Formula, Symmetry, Case, Functional, Remark, Result
η2-AlCu, C2/m, +0.8% uniaxial strain along [100], DFT (LDA), -, D(E) averaged from about 0.2 eV below to about 0.2 eV above E_F 0.202 states/eV per atom
IrSn2, Fm-3m, at 2 GPa, PET-OMat-S (machine-learned potential), without LO-TO splitting, ω_max(Γ) 145 cm⁻¹